Calculated properties

Compound  Space group  Case  Theory  Remark  Result
ZrPtSSe3  Cm, #8  -  r2SCAN+D3(BJ)  doubtful  hole mass (harmonic mean over directions) 0.695 m_e
BeCdSe2  Pmc21, #26  -  HSE06  -  volume 22.3 Å³ per atom
Hf2ZrNbN3  R3m, #160  -  r2SCAN+rVV10+SOC  -  formation energy -1.49 eV per atom
Sr3Pt7Au2  C2/m, #12  gold-site silver (Ag_{Au}), 1 in every 6 substituted  HSE06  -  density of states within about 0.4 eV of the Fermi level 0.401 states/eV per atom
TaRu3Co2Al4  Amm2, #38  -  PBEsol  -  lowest optical phonon at the zone centre (negative if imaginary) 91.38 cm⁻¹
Nb4WC2N3  P3m1  Si substituting for C (site 2 of 2), 12.5% Si  r2SCAN  -  density of states within about 0.4 eV of the Fermi level 0.347 states/eV per atom
HfNbAg  P4/nmm, #129  (001)-oriented surface, slab thickness = 9.6 Å  r2SCAN  -  surface energy 3.19 J/m²
MoSi2C3  P63mc, #186  -  r2SCAN  -  lattice constant a 3.097 Å; lattice constant c 16.15 Å
Sc6AsS5  C2/m, #12  -  PBEsol  -  density of states within about 0.4 eV of the Fermi level 0.477 states/eV per atom; shear modulus (Hill average) 60.29 GPa; Young's modulus (Hill average) 152.1 GPa; Poisson's ratio (Hill average) 0.261; longitudinal speed of sound in a polycrystal 6.837 km/s; transverse speed of sound in a polycrystal 3.887 km/s
VSi2O6  C2/c  -  r2SCAN  -  largest spin moment on one atom 0.841 μB
CaScCuSe3  Cmcm, #63  copper-site zinc (Zn_{Cu}), 1 in every 6 substituted  optB88-vdW  -  calculated widest gap near the Fermi level 0.878 eV; calculated gap between filled and empty levels 0.000 eV
CaRh2Al2  P4/mbm, #127  (100)-oriented surface, slab thickness = 3.7 Å  BEEF-vdW  -  density of states within about 0.2 eV of the Fermi level 0.784 states/eV per atom